Simulation summary

Task: estimate the transition-state theory on r2SCAN+rVV10 result for the reaction O-Mn(C5H5)* + H2O + H2O → O-Mn(OH)* + CpH + H2O (co-reactant's ligand exchange; following O-H* + MnCp2 → O-Mn(C5H5)* + CpH; the grafted Mn is bonded to one O and one OH of the surface) on α-cristobalite SiO₂(101) with 4.9 single Si-OH groups per nm² (1.63 nm² surface cell) (remark: this method missed its lab check on barriers; a higher saddle may lie on the way; a second program differs on some of this step's energies; the products lie above the transition state; the reference surface isn't in its lowest form; the reference surface relaxed to a lower form).
Answer: lg(k/s⁻¹), adsorbed state → TS, at 100 °C -2.5, lg(k/s⁻¹), adsorbed state → TS, at 200 °C 0.7, lg(k/s⁻¹), adsorbed state → TS, at 300 °C 2.7 and lg(k/s⁻¹), adsorbed state → TS, at 400 °C 4.2

Task: estimate the transition-state theory on RPBE//r2SCAN+rVV10 result for the reaction O-H* + O-SiH2(NEt2)* → (O)2SiH2* + HNEt2 (later ligand exchange; following O-H* + SiH2(NEt2)2 → O-SiH2(NEt2)* + HNEt2; the grafted Si is bonded to one O of the surface) on monoclinic HfO₂(001) bearing 7.6 bridging OH per nm² (hydroxylated) (1.06 nm² supercell) (remark: r2SCAN+rVV10 missed its lab check on barriers).
Answer: log10 of the first-order rate constant for barrier crossing in 1/s at 100 °C 2.4, log10 of the first-order rate constant for barrier crossing in 1/s at 200 °C 4.6, log10 of the first-order rate constant for barrier crossing in 1/s at 300 °C 6.0 and log10 of the first-order rate constant for barrier crossing in 1/s at 400 °C 6.9

Q: What does transition-state theory on HSE06-D3(BJ)//r2SCAN+rVV10 with a ωB97M-V cluster correction give for the reaction I* + H* → HI(g) (recombinative desorption) at two bonded surface atoms (Si-I and Ge-H) on otherwise H-covered Si(110) (1.25 nm² cell) (remark: r2SCAN+rVV10 missed its lab check on barriers; the products lie above the transition state; the saddle may be that of another motion)?
A: The log10 of the first-order rate constant for barrier crossing in 1/s at 400 °C is -6.5, the log10 of the first-order rate constant for barrier crossing in 1/s at 600 °C is -2.0, the log10 of the first-order rate constant for barrier crossing in 1/s at 800 °C is 0.9 and the log10 of the first-order rate constant for barrier crossing in 1/s at 1000 °C is 2.9.

Q: What does transition-state theory on ωB97M-V//r2SCAN+rVV10 give for the etch step (*N)2TiF2 + HF(g) + H2O(g) → (*N)TiF3 + *NH + H2O(g) (HF breaking the Ti-N back bond, with H2O as the proton's relay; once the site has reacted with 1 HF; Ti in place of the reacting Si atom; the site also has a dative bond to *NH2) on β-Si₃N₄(0001) passivated by 6.0 NH₂ and 6.0 NH per nm² (1.50 nm² surface cell) (remark: r2SCAN+rVV10 missed its lab check on barriers)?
A: The log10 of the rate coefficient in s⁻¹ for crossing the activation barrier from the adsorbed state, 25 °C is -2.1, the log10 of the rate coefficient in s⁻¹ for crossing the activation barrier from the adsorbed state, 250 °C is 3.7 and the log10 of the rate coefficient in s⁻¹ for crossing the activation barrier from the adsorbed state, 600 °C is 6.8.

Q: What does transition-state theory on rev-vdW-DF2//r2SCAN+rVV10 give for the reaction Si2H6(g) → SiH3* + SiH3* (dissociative adsorption) at two top atoms that face each other across a trough (bare Si and bare Si) on hydrogen-passivated silicon (110) surface outside the reaction site (1.25 nm² surface cell) (remark: r2SCAN+rVV10 missed its lab check on barriers; a barrierless path may exist)?
A: The lg(k/s⁻¹), adsorbed state → TS, at 800 °C is 9.9.

Q: What does transition-state theory on ωB97M-V//r2SCAN+rVV10 give for the reaction Ga(C2H5)3(g) → Ga(C2H5)2* + C2H5* (dissociative adsorption) at two atoms of one trimer (bare As and bare As) on clean InAs(111)B(2×2) slab (1.92 nm² surface cell) (remark: r2SCAN+rVV10 missed its lab check on barriers)?
A: The lg(k/s⁻¹), adsorbed state → TS, at 400 °C is -0.1, the lg(k/s⁻¹), adsorbed state → TS, at 550 °C is 2.2 and the lg(k/s⁻¹), adsorbed state → TS, at 700 °C is 3.7.

Task: estimate the transition-state theory on HSE06-D3(BJ)//r2SCAN+rVV10 result for the reaction OH* → O* + H* (decomposition of an adsorbed fragment; the group's H moves to a surface N atom that is three or more bonds from its site, and its O atom bonds to a surface In atom that is two bonds from its site) at two bonded surface atoms (In-OH and N-H) on otherwise adsorbate-free InN(10-10) surface (1.61 nm² surface cell) (remark: r2SCAN+rVV10 missed its lab check on barriers).
Answer: log k (base 10, s⁻¹), 400 °C 4.2, log k (base 10, s⁻¹), 550 °C 5.6 and log k (base 10, s⁻¹), 700 °C 6.6

Task: estimate the transition-state theory on rev-vdW-DF2//r2SCAN+rVV10 result for the reaction O-H* + VO(OiPr)3 → O-VO(OiPr)2* + iPrOH (first ligand exchange) on hydroxylated α-Al₂O₃(0001) with 15.3 bridging OH/nm² (1.37 nm² surface cell) (remark: r2SCAN+rVV10 missed its lab check on barriers).
Answer: lg(k/s⁻¹), adsorbed state → TS, at 100 °C 0.4, lg(k/s⁻¹), adsorbed state → TS, at 200 °C 2.9, lg(k/s⁻¹), adsorbed state → TS, at 300 °C 4.6 and lg(k/s⁻¹), adsorbed state → TS, at 400 °C 5.7

Q: What does transition-state theory on ωB97M-V//r2SCAN+rVV10 give for the reaction OH* + H2S → SH* + H2O (surface group's replacement) on anatase TiO₂(001) with a terminal hydroxyl coverage of 4.7 OH/nm² (1.28 nm² surface cell) (remark: not checked against measurements; the products lie above the transition state)?
A: The lg(k/s⁻¹), adsorbed state → TS, at 300 °C is 5.1 and the lg(k/s⁻¹), adsorbed state → TS, at 400 °C is 6.1.

Task: estimate the transition-state theory on ωB97M-V//r2SCAN+rVV10 result for the reaction SiH3* → SiH2* + H* (decomposition of an adsorbed fragment; the group's H moves to a surface Ga atom that is three or more bonds from its site, and its Si atom bonds to a surface N atom that is two bonds from its site) at two bonded surface atoms (Ga-H and N-SiH3) on otherwise adsorbate-free GaN(10-10) surface (1.32 nm² surface cell) (remark: r2SCAN+rVV10 missed its lab check on barriers).
Answer: log k (base 10, s⁻¹), 700 °C 5.3, log k (base 10, s⁻¹), 900 °C 6.5 and log k (base 10, s⁻¹), 1100 °C 7.4